Relaxed structures from a DFT study of these cases:
- C on O's site with added H near the interface of amorphous SiO2 on amorphous InGaZnO4
- C on O's site near the interface of amorphous SiO2 on amorphous InGaZnO4

They can include metastable forms and reference structures, such as a clean host or a free molecule. Learned potentials proposed many of the starting structures, and made any amorphous part.

A periodic cell (CGa20In20O149Si35Zn20, charge -1, net moment 1 μB), relaxed in r2SCAN:
245
Lattice="11 0 0 0 11 0 0 0 26.3236" pbc="T T T"
O 6.867 4.562 0.009
O 4.747 10.323 0.046
O 7.635 9.989 0.108
Si 9.331 10.081 0.086
O 9.777 0.554 0.416
O 6.725 1.898 0.36
O 1.538 7.479 0.51
Zn 8.845 2.146 0.606
O 4.627 3.743 0.554
Zn 0.467 5.773 0.597
Ga 6.292 0.164 0.717
O 2.121 2.502 0.717
O 2.099 10.442 0.802
In 5.404 5.817 0.974
O 9.575 6.015 1.026
O 6.672 7.479 1.149
O 9.992 9.026 1.152
Ga 0.906 8.709 1.926
Zn 3.001 3.875 1.975
In 8.66 7.553 1.969
In 1.904 0.997 2.209
O 9.064 3.226 2.175
O 1.08 4.731 2.195
O 6.083 10.78 2.474
O 4.293 5.388 2.695
Zn 4.639 9.364 2.693
O 2.679 8.443 2.835
Ga 10.703 3.608 2.874
O 10.931 7.478 3.107
O 0.736 10.25 3.146
O 6.026 2.852 3.151
O 3.526 10.907 3.322
O 0.477 2.022 3.361
O 3.167 2.518 3.423
Zn 7.883 2.484 3.49
Zn 3.66 6.989 3.742
O 8.172 8.535 3.737
Ga 5.578 4.514 3.793
O 7.039 5.64 3.917
Zn 0.807 5.911 3.904
Zn 7.413 10.279 3.868
In 5.052 1.207 3.986
O 8.578 0.809 4.226
O 5.134 8.21 4.232
Ga 2.256 9.828 4.162
O 10.383 4.533 4.508
In 10.656 0.587 4.673
O 2.42 6.142 4.95
Zn 6.831 7.396 4.89
In 9.972 8.168 4.858
Ga 2.567 2.207 5.151
O 6.16 10.886 5.274
O 1.782 0.553 5.402
In 8.417 4.938 5.394
O 4.792 4.582 5.463
O 7.307 3.129 5.584
O 2.672 8.992 5.724
O 10.66 9.822 5.82
O 4.273 1.896 5.914
O 8.612 6.95 5.944
Zn 5.018 9.307 5.939
O 0.209 6.981 6.171
In 7.919 1.196 6.343
O 10.113 1.85 6.315
O 1.898 3.544 6.28
Zn 10.895 3.639 6.314
Ga 3.171 4.968 6.267
Ga 1.92 7.507 6.54
Ga 5.665 3.481 6.733
O 6.195 7.912 6.896
O 9.473 4.729 7.314
In 2.001 10.476 7.257
O 8.183 10.446 7.429
O 3.033 6.342 7.469
Ga 4.527 0.964 7.621
O 6.164 1.79 7.633
Ga 10.003 6.6 7.56
O 4.257 10.145 7.565
O 6.639 4.872 7.653
Zn 10.039 9.81 7.677
Ga 7.514 8.781 7.84
O 4.055 3.878 7.934
O 1.64 8.584 8.229
O 2.795 1.246 8.284
Zn 10.397 1.635 8.316
Zn 5.667 6.55 8.278
O 9.202 8.099 8.377
O 8.513 2.127 8.506
Ga 2.434 3.036 8.461
O 0.346 10.973 8.485
Ga 8.023 3.963 8.558
O 0.596 3.211 8.722
O 0.355 6.147 8.868
Ga 6.864 1.378 9.444
In 2.323 6.88 9.437
O 4.387 7.599 9.456
O 6.814 9.082 9.546
O 5.083 0.684 9.74
Ga 10.852 4.597 9.685
In 4.742 9.6 9.682
Zn 4.876 4.076 9.84
O 6.67 3.254 9.908
O 9.007 4.774 9.949
Zn 0.958 9.544 9.933
O 3.122 3.071 10.301
O 6.372 6.132 10.371
O 3.599 5.572 10.695
O 2.821 10.083 10.725
In 8.398 9.304 10.836
O 10.296 10.119 10.78
In 3.152 1.108 10.868
O 7.744 0.609 10.978
Ga 7.997 5.82 11.128
Ga 4.894 6.839 11.222
O 1.422 7.91 11.172
O 9.897 2.442 11.313
O 0.678 4.878 11.338
Ga 10.525 0.733 11.636
O 9.032 7.263 11.571
In 7.873 2.701 11.668
Zn 2.541 4.277 11.708
O 1.257 1.309 11.9
O 4.71 8.568 12.02
O 5.774 2.536 12.284
In 0.082 6.803 12.299
O 7.754 4.625 12.518
Zn 10.819 3.631 12.582
In 2.629 8.982 12.682
O 7.446 9.253 12.796
O 3.632 1.207 12.996
Zn 7.848 0.2 13.139
O 4.91 5.93 13.105
O 9.836 10.938 13.275
Si 5.132 1.613 13.49
Ga 5.608 9.341 13.487
O 5.938 0.192 13.614
O 2.819 4.393 13.615
O 10.481 5.293 13.647
O 2.442 7.053 13.618
Zn 8.373 7.785 13.608
O 10.376 8.286 13.639
In 6.098 4.185 13.693
O 8.235 2.043 13.821
Si 3.439 5.839 13.855
O 1.232 10.177 13.894
In 1.745 1.323 13.97
O 10.912 2.433 14.093
Si 10.66 9.791 14.109
O 3.846 9.579 14.479
O 5.255 2.622 14.745
Si 9.466 2.361 14.837
C 8.168 6.301 14.811
O 5.933 8.102 14.802
Si 9.662 5.292 15.051
O 6.91 5.647 15.123
O 9.175 3.815 15.484
O 4.194 5.971 15.542
Si 5.807 6.782 15.602
O 10.092 9.853 15.642
O 2.263 2.019 15.786
O 9.611 1.374 16.102
Si 3.921 9.82 16.082
O 10.651 5.873 16.195
O 5.257 10.687 16.362
O 2.644 10.605 16.687
Si 9.383 10.887 16.656
O 7.786 10.662 16.76
O 2.003 4.986 16.989
Si 3.586 5.23 17.031
O 4.035 8.51 17.048
Si 2.457 1.171 17.111
O 4.541 3.962 17.091
O 6.088 6.951 17.172
Si 6.396 0.24 17.34
O 6.298 1.862 17.402
Si 0.526 5.543 17.48
O 3.74 1.655 18.001
Si 4.995 2.66 17.95
O 1.202 1.278 18.119
Si 4.861 7.562 18.059
O 10.042 10.734 18.119
O 3.909 6.25 18.243
O 0.747 6.961 18.232
O 10.749 4.5 18.453
O 6.198 10.713 18.863
Si 10.947 0.773 18.969
O 10.021 2.064 19.307
O 5.397 3.211 19.422
O 5.529 8.223 19.365
Si 10.373 3.576 19.738
Si 1.177 7.384 19.716
O 2.606 8.163 19.708
Si 5.705 9.726 20.021
O 0.454 0.037 20.308
O 3.107 4.052 20.35
O 0.124 8.406 20.409
O 9.143 4.157 20.64
O 1.31 6.039 20.588
O 4.214 10.049 20.575
O 0.667 3.499 20.695
Si 4.683 3.923 20.671
O 5.204 5.443 20.895
Si 3.246 8.847 21.046
Si 1.776 4.58 21.087
Si 0.532 9.743 21.26
O 6.665 9.806 21.302
O 3.99 7.674 21.881
O 2.027 9.509 21.855
O 4.918 3.062 22.012
Si 8.809 3.996 22.227
Si 4.993 6.435 22.161
O 7.504 3.069 22.446
O 6.456 7.007 22.457
O 10.615 9.977 22.534
O 1.983 4.71 22.668
O 8.857 8.09 22.835
Si 6.645 10.396 22.842
O 5.994 0.879 22.857
O 8.531 5.45 22.921
Si 6.082 2.479 22.978
O 10.121 3.433 22.98
Si 7.853 6.897 23.227
O 8.206 10.638 23.217
O 4.402 5.548 23.398
Si 9.359 9.534 23.407
Si 2.928 5.054 23.926
O 5.947 9.388 23.862
O 5.789 2.951 24.494
Si 10.54 3.442 24.559
O 2.351 6.355 24.707
O 0.717 2.355 24.781
O 2.948 3.686 24.792
O 7.604 6.918 24.831
O 9.763 9.464 24.957
O 2.966 0.919 25.102
O 10.889 4.93 25.149
O 2.827 9.084 25.073
O 9.112 3.166 25.312
Si 2.215 2.357 25.429
In 8.702 5.265 25.695
Si 2.743 7.577 25.715
In 6.171 8.456 25.663
Si 3.147 10.479 25.893
Si 5.94 3.226 26.09
O 4.295 7.273 26.19

A periodic cell (CGa20In20O149Si35Zn20), relaxed in r2SCAN:
245
Lattice="11 0 0 0 11 0 0 0 26.3236" pbc="T T T"
O 6.874 4.54 0.038
O 7.626 9.956 0.141
Si 9.323 10.075 0.095
O 4.734 10.284 0.106
O 6.71 1.883 0.403
O 9.748 0.547 0.459
O 1.546 7.462 0.533
Zn 8.833 2.148 0.634
O 4.63 3.749 0.592
Zn 0.446 5.774 0.605
Ga 6.292 0.142 0.73
O 2.15 2.481 0.744
O 2.079 10.403 0.824
In 5.406 5.801 0.954
O 9.541 6.021 1.011
O 6.63 7.487 1.177
O 10.002 9.027 1.162
In 8.635 7.575 1.913
Ga 0.944 8.72 1.906
Zn 3.017 3.864 1.983
In 1.923 0.985 2.217
O 9.074 3.225 2.208
O 1.089 4.723 2.199
O 6.104 10.767 2.495
O 4.334 5.392 2.704
Zn 4.664 9.355 2.696
O 2.747 8.441 2.834
Ga 10.724 3.598 2.88
O 10.992 7.471 3.089
O 6.046 2.829 3.168
O 0.768 10.232 3.157
O 0.485 2.005 3.35
O 3.55 10.911 3.319
O 3.183 2.52 3.442
Zn 7.903 2.472 3.511
O 8.197 8.533 3.698
Ga 5.602 4.497 3.791
Zn 3.703 6.985 3.761
O 7.063 5.618 3.916
Zn 0.844 5.905 3.908
Zn 7.444 10.274 3.88
In 5.077 1.186 4.003
O 8.601 0.804 4.249
Ga 2.291 9.821 4.158
O 5.18 8.205 4.255
O 10.411 4.524 4.51
In 10.688 0.588 4.679
In 10.004 8.164 4.803
O 2.461 6.123 4.946
Zn 6.87 7.384 4.889
Ga 2.616 2.197 5.176
O 6.193 10.869 5.285
O 1.812 0.546 5.401
In 8.448 4.93 5.383
O 4.826 4.57 5.457
O 7.346 3.132 5.579
O 2.716 8.988 5.712
O 10.65 9.814 5.779
O 4.32 1.878 5.92
O 8.642 6.946 5.872
Zn 5.066 9.29 5.97
O 0.243 6.986 6.115
O 10.153 1.858 6.307
O 1.933 3.547 6.274
Zn 10.936 3.645 6.33
Ga 3.218 4.971 6.287
In 7.97 1.216 6.369
Ga 1.946 7.509 6.527
Ga 5.694 3.489 6.742
O 6.255 7.909 6.928
O 9.503 4.742 7.279
In 2.079 10.472 7.254
O 8.242 10.459 7.427
O 3.085 6.376 7.45
Ga 10.058 6.597 7.52
O 6.21 1.811 7.633
O 4.311 10.13 7.585
Ga 4.59 0.948 7.66
O 6.665 4.89 7.65
Zn 10.107 9.8 7.659
O 4.074 3.891 7.902
Ga 7.568 8.804 7.852
O 2.836 1.247 8.231
O 1.642 8.596 8.187
Zn 10.436 1.636 8.319
O 9.259 8.094 8.303
Ga 2.464 3.022 8.44
Zn 5.729 6.591 8.373
O 0.404 10.987 8.432
O 8.557 2.157 8.482
Ga 8.04 3.985 8.569
O 0.624 3.225 8.701
O 0.427 6.122 8.774
In 2.353 6.917 9.411
Ga 6.913 1.415 9.467
O 4.405 7.629 9.499
O 6.886 9.096 9.556
O 5.128 0.691 9.716
Ga 10.86 4.625 9.659
Zn 4.916 4.078 9.845
In 4.814 9.602 9.762
O 6.708 3.28 9.898
O 9.021 4.871 9.889
Zn 0.996 9.595 9.947
O 3.18 3.041 10.24
O 6.362 6.151 10.398
O 3.609 5.545 10.59
O 2.887 10.113 10.748
O 10.32 10.248 10.7
In 3.199 1.126 10.928
In 8.445 9.399 10.873
O 7.773 0.654 10.967
Ga 8.024 5.868 11.132
O 1.459 7.975 11.088
O 9.883 2.536 11.31
O 0.685 4.924 11.278
Ga 4.856 6.779 11.312
O 9.095 7.307 11.526
Ga 10.548 0.837 11.629
Zn 2.539 4.259 11.597
In 7.854 2.745 11.755
O 1.282 1.427 11.877
O 4.775 8.536 12.07
O 5.77 2.608 12.273
In 0.259 6.816 12.346
O 7.71 4.699 12.512
Zn 10.865 3.697 12.594
In 2.686 8.975 12.725
O 7.521 9.263 12.785
O 3.667 1.233 13.013
O 4.676 5.845 13.111
Zn 7.89 0.195 13.241
O 9.879 10.983 13.213
O 2.263 6.961 13.438
Si 5.179 1.66 13.482
O 2.544 4.284 13.48
Zn 8.558 7.751 13.479
O 5.961 0.215 13.551
O 10.457 5.348 13.606
O 10.499 8.368 13.573
Ga 5.695 9.326 13.561
O 8.248 2.052 13.832
In 6.063 4.332 13.798
O 1.305 10.278 13.831
Si 3.197 5.704 13.912
In 1.789 1.479 13.972
O 10.903 2.484 14.094
Si 10.741 9.874 14.067
O 3.915 9.461 14.476
O 5.295 2.66 14.736
Si 9.461 2.439 14.851
C 8.378 6.561 15.029
O 6.243 8.421 15.045
Si 9.754 5.373 15.078
O 6.919 5.733 15.085
O 9.127 3.919 15.409
O 3.555 5.747 15.506
O 10.136 9.954 15.581
O 2.263 2.009 15.838
Si 6.934 7.227 15.802
O 9.6 1.46 16.123
O 10.913 5.72 16.146
Si 3.992 9.783 16.084
O 5.254 10.774 16.294
O 2.678 10.552 16.641
Si 9.393 10.946 16.626
O 7.798 10.686 16.692
Si 3.522 5.145 17.018
Si 2.479 1.105 17.128
O 4.516 3.885 17.065
O 4.201 8.52 17.066
Si 6.403 0.235 17.313
O 6.48 7.152 17.33
O 6.319 1.849 17.448
O 2.003 4.811 17.48
Si 0.52 5.46 17.602
O 3.76 1.574 18.022
Si 4.982 2.629 17.957
Si 5.045 7.522 18.005
O 1.219 1.192 18.137
O 4.135 6.197 18.099
O 10.025 10.734 18.09
O 0.622 6.933 18.279
O 10.55 4.511 18.496
O 6.208 10.607 18.8
Si 10.935 0.743 18.974
O 10.004 2.03 19.316
O 5.36 3.177 19.441
O 5.501 8.15 19.433
Si 1.115 7.356 19.742
O 2.55 8.116 19.695
Si 10.297 3.547 19.77
Si 5.681 9.677 19.995
O 0.398 0.004 20.326
O 3.08 4.017 20.422
O 0.076 8.376 20.46
O 4.184 10.028 20.525
O 1.278 6.018 20.624
O 0.617 3.49 20.695
Si 4.661 3.895 20.687
O 9.079 4.1 20.711
O 5.191 5.415 20.899
Si 3.223 8.821 21
Si 1.733 4.554 21.11
Si 0.512 9.718 21.278
O 6.617 9.81 21.301
O 2.019 9.492 21.839
O 3.969 7.665 21.872
O 4.921 3.048 22.04
Si 4.962 6.421 22.141
Si 8.786 3.949 22.295
O 7.503 3.009 22.546
O 6.433 6.973 22.476
O 10.612 9.951 22.572
O 1.916 4.671 22.706
Si 6.61 10.37 22.841
O 5.956 0.849 22.922
O 8.846 8.046 22.874
Si 6.054 2.447 23.016
O 10.123 3.409 23.026
O 8.498 5.398 23.035
O 8.173 10.593 23.226
Si 7.819 6.871 23.253
O 4.36 5.538 23.388
Si 9.341 9.506 23.415
Si 2.901 5.025 23.922
O 5.913 9.363 23.874
O 5.751 2.928 24.537
Si 10.545 3.415 24.596
O 2.333 6.314 24.743
O 0.714 2.325 24.838
O 2.948 3.663 24.813
O 7.56 6.914 24.865
O 9.742 9.457 24.974
O 2.971 0.891 25.144
O 2.828 9.057 25.093
O 10.886 4.905 25.191
O 9.111 3.15 25.349
Si 2.224 2.337 25.45
In 8.695 5.25 25.659
Si 2.741 7.545 25.719
In 6.151 8.442 25.657
Si 3.14 10.445 25.916
Si 5.934 3.21 26.116
O 4.294 7.248 26.197

A periodic cell (CGa20In20O149Si35Zn20, charge +1, net moment 1 μB), relaxed in r2SCAN:
245
Lattice="11 0 0 0 11 0 0 0 26.3236" pbc="T T T"
O 6.866 4.549 0.038
O 7.62 9.968 0.148
Si 9.318 10.091 0.102
O 4.716 10.287 0.133
O 6.702 1.894 0.408
O 9.743 0.557 0.487
O 1.54 7.468 0.534
Zn 8.825 2.159 0.628
O 4.621 3.759 0.595
Zn 0.442 5.782 0.597
Ga 6.283 0.154 0.729
O 2.133 2.49 0.745
O 2.056 10.403 0.827
In 5.401 5.811 0.951
O 9.539 6.026 1.02
O 6.626 7.497 1.183
O 9.997 9.035 1.164
In 8.63 7.584 1.914
Ga 0.931 8.74 1.893
Zn 3.017 3.871 1.972
In 1.904 0.996 2.213
O 9.08 3.232 2.209
O 1.088 4.736 2.202
O 6.094 10.789 2.499
O 4.333 5.408 2.708
Zn 4.644 9.376 2.667
O 2.733 8.455 2.83
Ga 10.724 3.614 2.885
O 10.986 7.489 3.094
O 6.05 2.849 3.182
O 0.75 10.248 3.165
O 3.534 10.927 3.319
O 0.501 2.033 3.384
O 3.189 2.536 3.438
Zn 7.902 2.48 3.499
Zn 3.697 7.002 3.747
O 8.191 8.541 3.708
Ga 5.599 4.517 3.795
O 7.062 5.638 3.932
Zn 0.847 5.923 3.886
Zn 7.433 10.286 3.872
In 5.065 1.204 3.991
O 5.167 8.232 4.241
Ga 2.281 9.827 4.15
O 8.592 0.816 4.251
O 10.406 4.544 4.519
In 10.677 0.6 4.68
In 10.002 8.177 4.806
O 2.452 6.145 4.947
Zn 6.858 7.404 4.878
Ga 2.594 2.209 5.157
O 6.19 10.896 5.288
O 1.797 0.56 5.41
In 8.448 4.95 5.388
O 4.822 4.591 5.465
O 7.34 3.155 5.604
O 2.698 9.005 5.714
O 10.625 9.831 5.797
O 4.301 1.893 5.915
O 8.643 6.966 5.905
Zn 5.052 9.312 5.943
O 0.235 7.009 6.135
O 10.136 1.868 6.316
O 1.925 3.552 6.282
Zn 10.922 3.654 6.322
Ga 3.205 4.979 6.274
In 7.948 1.222 6.358
Ga 1.945 7.516 6.519
Ga 5.691 3.505 6.74
O 6.236 7.92 6.909
In 2.051 10.485 7.249
O 9.491 4.756 7.306
O 3.067 6.371 7.454
Ga 10.037 6.624 7.524
O 8.211 10.481 7.458
Ga 4.572 0.965 7.627
O 6.192 1.824 7.639
O 4.301 10.145 7.569
O 6.648 4.901 7.678
Zn 10.076 9.826 7.665
Ga 7.549 8.808 7.831
O 4.067 3.893 7.908
O 1.655 8.608 8.199
O 2.828 1.246 8.251
Zn 10.421 1.649 8.318
Zn 5.714 6.592 8.344
O 9.236 8.115 8.342
Ga 2.452 3.028 8.425
O 8.542 2.161 8.497
O 0.383 10.994 8.456
Ga 8.036 3.991 8.571
O 0.616 3.235 8.703
O 0.398 6.158 8.805
In 2.35 6.915 9.406
Ga 6.901 1.413 9.459
O 4.405 7.622 9.487
O 6.855 9.074 9.541
Ga 10.856 4.636 9.649
O 5.122 0.689 9.725
In 4.787 9.609 9.704
Zn 4.904 4.073 9.821
O 6.7 3.28 9.914
O 9.017 4.835 9.933
Zn 0.99 9.584 9.926
O 3.163 3.047 10.241
O 6.375 6.16 10.413
O 3.613 5.554 10.61
O 2.876 10.103 10.738
O 10.316 10.188 10.736
In 8.429 9.374 10.816
In 3.187 1.12 10.893
O 7.767 0.638 10.97
Ga 8.017 5.847 11.149
O 1.451 7.97 11.098
O 9.882 2.484 11.316
O 0.685 4.907 11.282
Ga 4.865 6.794 11.287
Ga 10.543 0.786 11.64
Zn 2.55 4.26 11.605
O 9.088 7.27 11.606
In 7.86 2.749 11.734
O 1.274 1.382 11.887
O 4.756 8.534 12.057
O 5.767 2.601 12.274
In 0.27 6.799 12.339
Zn 10.892 3.643 12.557
O 7.701 4.698 12.558
In 2.679 8.971 12.701
O 7.503 9.251 12.747
O 3.663 1.21 12.996
O 4.715 5.873 13.149
Zn 7.889 0.197 13.166
O 9.878 10.934 13.246
O 2.268 6.963 13.445
O 5.969 0.215 13.542
Si 5.166 1.645 13.473
O 2.581 4.297 13.487
Zn 8.585 7.842 13.497
Ga 5.663 9.36 13.503
O 10.441 5.324 13.584
In 6.015 4.29 13.748
O 10.482 8.302 13.665
O 8.252 2.035 13.811
Si 3.216 5.721 13.924
O 1.296 10.224 13.856
In 1.788 1.427 13.97
O 10.913 2.469 14.086
Si 10.735 9.835 14.114
O 3.928 9.458 14.467
O 5.281 2.644 14.733
Si 9.468 2.388 14.832
O 6.318 8.428 14.944
Si 9.801 5.288 15.058
O 7.02 5.746 15.083
C 8.316 6.407 15.095
O 9.143 3.869 15.416
O 3.581 5.769 15.517
O 10.123 9.906 15.623
O 2.265 1.994 15.821
Si 6.903 7.278 15.795
O 9.606 1.418 16.105
Si 3.989 9.79 16.074
O 10.87 5.741 16.158
O 5.265 10.758 16.288
O 2.677 10.546 16.638
O 7.791 10.668 16.716
Si 9.386 10.922 16.654
Si 3.517 5.149 17.021
O 4.215 8.502 17.024
Si 2.472 1.103 17.125
O 4.509 3.887 17.062
Si 6.396 0.24 17.323
O 6.463 7.145 17.302
O 6.309 1.854 17.437
O 1.988 4.825 17.451
Si 0.509 5.473 17.614
O 3.754 1.574 18.014
Si 4.974 2.631 17.962
Si 5.023 7.529 18.015
O 1.206 1.192 18.12
O 4.133 6.196 18.108
O 10.018 10.733 18.117
O 0.617 6.949 18.274
O 10.541 4.519 18.495
O 6.19 10.626 18.81
Si 10.936 0.751 18.986
O 10.004 2.04 19.313
O 5.351 3.182 19.44
O 5.515 8.165 19.415
Si 1.106 7.37 19.744
O 2.549 8.117 19.693
Si 10.293 3.554 19.778
Si 5.676 9.689 20.007
O 0.417 0.022 20.334
O 3.078 4.046 20.409
O 0.071 8.397 20.45
O 4.175 10.024 20.523
O 1.258 6.025 20.616
O 0.62 3.498 20.69
Si 4.657 3.905 20.69
O 9.074 4.108 20.711
O 5.202 5.42 20.903
Si 3.216 8.818 21.008
Si 1.73 4.568 21.109
Si 0.51 9.731 21.285
O 6.611 9.814 21.308
O 2.014 9.485 21.847
O 3.97 7.662 21.866
O 4.905 3.053 22.039
Si 4.966 6.422 22.149
Si 8.777 3.961 22.298
O 7.488 3.029 22.544
O 6.431 6.986 22.484
O 10.605 9.968 22.572
O 1.916 4.685 22.703
Si 6.604 10.383 22.849
O 5.947 0.86 22.913
O 8.844 8.062 22.881
Si 6.043 2.458 23.017
O 10.115 3.416 23.023
O 8.499 5.412 23.034
O 8.167 10.608 23.228
Si 7.82 6.884 23.259
O 4.36 5.54 23.392
Si 9.336 9.524 23.42
Si 2.898 5.03 23.925
O 5.905 9.381 23.885
O 5.738 2.931 24.539
Si 10.536 3.42 24.594
O 2.331 6.319 24.745
O 0.703 2.329 24.837
O 2.938 3.667 24.813
O 7.56 6.924 24.872
O 9.739 9.483 24.978
O 2.82 9.063 25.096
O 2.961 0.895 25.154
O 10.879 4.91 25.191
O 9.1 3.158 25.345
Si 2.212 2.341 25.45
In 8.691 5.258 25.665
Si 2.735 7.551 25.721
In 6.15 8.449 25.661
Si 3.125 10.449 25.924
Si 5.924 3.219 26.116
O 4.29 7.259 26.2

A periodic cell (CGa20In20O149Si35Zn20, charge +1, net moment 1 μB), relaxed in r2SCAN:
245
Lattice="11 0 0 0 11 0 0 0 26.3236" pbc="T T T"
O 6.888 4.529 0.054
O 7.632 9.963 0.148
Si 9.33 10.085 0.087
O 4.693 10.267 0.202
O 6.709 1.882 0.415
O 9.761 0.549 0.476
O 1.561 7.457 0.536
Zn 8.828 2.141 0.63
O 4.632 3.758 0.592
Zn 0.47 5.776 0.578
Ga 6.286 0.141 0.723
O 2.139 2.495 0.741
O 2.016 10.393 0.82
In 5.429 5.799 0.952
O 9.572 6.006 1.037
O 10.014 9.032 1.149
O 6.687 7.463 1.182
In 8.681 7.572 1.939
Ga 0.928 8.765 1.867
Zn 3.021 3.884 1.96
In 1.869 1.012 2.198
O 9.076 3.233 2.2
O 1.09 4.749 2.209
O 6.093 10.819 2.501
Zn 4.611 9.419 2.613
O 4.332 5.432 2.696
O 2.696 8.484 2.82
Ga 10.707 3.646 2.883
O 10.951 7.52 3.09
O 6.045 2.89 3.178
O 0.722 10.279 3.162
O 3.508 10.958 3.286
O 0.496 2.072 3.393
O 3.184 2.562 3.426
Zn 7.89 2.503 3.492
Zn 3.682 7.032 3.714
O 8.191 8.567 3.717
Ga 5.593 4.554 3.796
O 7.053 5.685 3.949
Zn 0.825 5.955 3.869
Zn 7.405 10.307 3.882
In 5.041 1.239 3.961
Ga 2.263 9.863 4.135
O 5.143 8.277 4.193
O 8.579 0.838 4.253
O 10.367 4.584 4.514
In 10.664 0.632 4.676
In 9.999 8.23 4.813
O 2.432 6.189 4.923
Zn 6.825 7.456 4.861
Ga 2.572 2.249 5.139
O 6.148 10.934 5.276
O 1.788 0.596 5.396
O 4.795 4.637 5.449
In 8.418 5.005 5.413
O 7.318 3.198 5.601
O 2.706 9.047 5.695
O 10.691 9.862 5.813
O 4.288 1.944 5.892
Zn 4.997 9.347 5.913
O 8.641 7.031 5.956
O 0.222 7.045 6.123
In 7.924 1.269 6.347
O 10.129 1.895 6.317
O 1.891 3.594 6.254
Zn 10.893 3.69 6.305
Ga 3.174 5.016 6.254
Ga 1.935 7.561 6.482
Ga 5.646 3.529 6.716
O 6.203 7.951 6.864
In 1.994 10.52 7.235
O 9.47 4.803 7.321
O 8.223 10.48 7.344
O 3.057 6.422 7.423
Ga 10.009 6.692 7.512
Ga 4.53 0.981 7.588
O 6.15 1.845 7.623
O 6.606 4.945 7.646
O 4.278 10.165 7.565
Zn 10.071 9.863 7.655
Ga 7.518 8.845 7.777
O 4.023 3.93 7.878
O 2.784 1.273 8.185
O 1.607 8.658 8.166
Zn 10.38 1.695 8.317
Zn 5.645 6.631 8.306
Ga 2.422 3.045 8.411
O 9.209 8.181 8.398
O 0.331 0.027 8.532
O 8.498 2.216 8.461
Ga 7.986 4.041 8.549
O 0.586 3.275 8.7
O 0.354 6.219 8.787
Ga 6.831 1.473 9.429
In 2.323 6.98 9.361
O 4.385 7.649 9.472
O 6.856 9.146 9.488
Ga 10.793 4.692 9.601
O 5.081 0.721 9.726
In 4.783 9.63 9.705
Zn 4.85 4.13 9.785
O 6.635 3.331 9.888
O 8.953 4.837 9.952
Zn 1.02 9.674 9.973
O 3.151 3.048 10.21
O 6.313 6.15 10.414
O 3.525 5.575 10.532
In 8.517 9.299 10.699
O 2.893 10.146 10.762
O 7.783 0.736 10.861
In 3.226 1.153 10.964
O 10.369 10.236 10.958
O 1.462 8.021 11.051
O 0.581 4.98 11.248
Ga 7.945 5.869 11.171
Ga 4.798 6.734 11.315
O 9.856 2.527 11.36
Zn 2.414 4.301 11.476
O 9.041 7.285 11.579
Ga 10.656 0.896 11.654
In 7.814 2.849 11.683
O 1.322 1.573 11.954
O 4.777 8.482 12.053
O 5.815 2.551 12.324
In 0.206 6.922 12.251
Zn 10.691 3.814 12.562
O 7.672 4.738 12.605
O 7.555 9.4 12.57
In 2.748 8.917 12.729
Zn 7.665 0.292 12.812
O 3.648 1.261 13.047
O 4.568 5.713 13.065
O 2.436 4.196 13.397
O 2.204 6.881 13.377
O 5.884 0.134 13.547
Si 5.178 1.612 13.509
Zn 8.49 7.919 13.53
O 10.36 8.438 13.542
Ga 5.755 9.232 13.519
O 10.127 0.238 13.563
O 10.498 5.481 13.59
O 8.273 1.947 13.729
O 1.409 10.06 13.821
Si 3.119 5.628 13.894
In 1.969 2.142 13.967
In 6.068 4.304 13.966
O 10.855 2.712 14.158
Si 10.881 9.82 14.187
Si 9.683 1.651 14.447
O 6.774 7.999 14.501
O 4.094 9.221 14.525
O 5.258 2.574 14.779
Si 10.078 5.524 15.124
O 8.619 4.801 15.456
O 3.281 5.581 15.5
O 5.949 5.605 15.495
C 8.551 6.268 15.556
Si 6.845 6.885 15.716
O 10.268 9.801 15.694
O 2.2 2.193 15.933
O 9.675 1.285 16.007
O 0.289 5.309 16.114
Si 4.027 9.758 16.079
O 5.389 10.604 16.284
O 2.736 10.667 16.399
Si 9.469 10.814 16.693
O 7.881 10.588 16.759
Si 3.633 5.081 17.012
Si 2.508 1.137 17.085
O 4.569 3.785 17.055
O 6.491 7.605 17.108
O 4.05 8.568 17.166
Si 6.472 0.142 17.346
O 6.369 1.757 17.442
O 2.205 4.764 17.744
Si 0.689 5.296 17.684
Si 5.095 7.598 17.936
O 3.818 1.482 17.982
Si 5.037 2.547 17.955
O 4.375 6.169 17.957
O 1.273 1.103 18.121
O 0.601 6.828 18.231
O 10.091 10.668 18.155
O 10.644 4.38 18.509
O 6.23 10.569 18.842
Si 0.023 0.676 19.015
O 10.073 1.942 19.362
O 5.373 3.087 19.449
O 5.553 8.101 19.412
Si 1.085 7.285 19.702
O 2.543 8 19.661
Si 10.363 3.459 19.813
Si 5.686 9.617 20.014
O 0.526 10.945 20.349
O 0.065 8.337 20.4
O 3.131 4.051 20.459
O 4.166 9.928 20.499
O 1.209 5.948 20.597
O 0.683 3.408 20.739
Si 4.706 3.839 20.695
O 9.126 4.033 20.709
O 5.317 5.327 20.917
Si 3.227 8.699 20.966
Si 1.756 4.53 21.127
Si 0.543 9.634 21.274
O 6.591 9.761 21.337
O 3.993 7.551 21.819
O 2.029 9.328 21.846
O 4.925 2.982 22.047
Si 5.018 6.348 22.133
Si 8.801 3.912 22.29
O 7.513 2.979 22.543
O 6.453 6.966 22.5
O 10.632 9.903 22.552
O 1.923 4.695 22.72
O 8.877 8.014 22.88
Si 6.615 10.34 22.866
O 5.972 0.819 22.96
Si 6.069 2.417 23.028
O 10.135 3.378 23.031
O 8.515 5.368 23.006
O 8.187 10.558 23.212
Si 7.851 6.837 23.25
O 4.4 5.484 23.387
Si 9.361 9.48 23.405
Si 2.934 5.004 23.925
O 5.917 9.357 23.923
O 5.765 2.918 24.543
Si 10.554 3.399 24.597
O 0.718 2.305 24.841
O 2.964 3.633 24.803
O 2.386 6.288 24.769
O 7.601 6.88 24.867
O 9.753 9.466 24.97
O 2.837 9.046 25.108
O 2.977 0.874 25.172
O 10.899 4.891 25.191
Si 2.227 2.324 25.447
O 9.118 3.143 25.353
In 8.716 5.235 25.688
Si 2.767 7.533 25.733
In 6.207 8.405 25.668
Si 3.12 10.429 25.942
Si 5.937 3.209 26.119
O 4.322 7.261 26.225
